Calculated properties

Si(nPr)(OMe)3 adsorbed on Ru(0001), with a quarter layer of O in hcp hollows (2×2), coverage 0.57 per nm², intact; r²SCAN+rVV10; total Bader charge summed over the adsorbate atoms, net of nuclear charge: 0.08 e; adsorbate-induced work-function shift, Δφ: -0.94 eV
Mo((CH3)3CN)2(N(CH3)2)2 adsorbed on Mo(110) precovered with 24.0 B per nm², 1.75 nm² cell; rev-vdW-DF2 (remark: the search may have missed a lower arrangement of the layer); q$_{Bader}$(ads): -0.17 e; ΔWF on adsorption: -1.64 eV; top harmonic vibrational frequency of the adsorbed species: 3071 cm⁻¹